According to r2SCAN, silicon incorporated on the aluminum sublattice (site 1 of 3) in Mg5Al9 (R-3m) (sublattice concentration 1/36) has a near-Fermi-level density of states (DOS, window half-width ≈ 0.4 eV) of 0.388 states/eV per atom. At the r2SCAN level, Ba8Ga3FeSe4 (Cm) shows an average bond length from Ga to its 2 closest atoms of 2.663 Å and an average bond length from Fe to its 2 closest atoms of 2.505 Å. According to optB88-vdW, nitrogen incorporated on the sulfur sublattice (site 1 of 2) in Nb2S (C2/m) (sublattice concentration 1/12) has a near-Fermi-level density of states (DOS, window half-width ≈ 0.4 eV) of 0.588 states/eV per atom. According to r2SCAN, a neutral hydrogen vacancy defect in K2MgCoH6 (P-3) (30-atom supercell, elemental reference states) has an E_f of 0.43 eV. At the vdW-DF-cx level, Zr5Sb3Se (P6_3/mcm) shows a near-Fermi-level density of states (DOS, window half-width ≈ 0.4 eV) of 0.605 states/eV per atom. According to r2SCAN+D3(BJ), a 2D form of PoHgSe2 (C2/m) (1 monolayer) has an ionization potential (IP) of 5.69 eV. According to HSE06, a (010) slab of La6PSb5 (C2/m) (20.3 Å thin film) has a vacuum work function of 3.86 eV. At the r2SCAN+rVV10 level, a (001) slab of NaFeGe2O6 (C2/c) (7.9 Å thin film) (remark: not the ground state) shows a largest atomic spin magnetic moment of 4.035 μB.